DFT results

## Na3BiSb2Te6 [C2/m]
r2SCAN results
remark: doubtful
εs: 62.5

## CdZnSSe [P-4m2], on the lattice of MgZnSSe
PBEsol results
remark: doubtful
εs: 9.8

## K2ScSbTe3S [Pm], -2.4% uniaxial strain along [001]
r2SCAN results
εs: 21.3

## Cd6S4TeSe [Cm]
PBEsol results
remark: doubtful
εs: 10.4

## ScAl2F9 [P-3m1]
r²SCAN+D3(BJ)-ATM results
εs: 5.5

## chalcopyrite ZnSiAs2 [I-42d]
PBEsol results
remark: doubtful
εs: 14.5

## MgZnTe2 [Pmc2_1]
r2SCAN results
εs: 8.8

## RbYIn2F6 [R3]
PBEsol results
εs: 12.9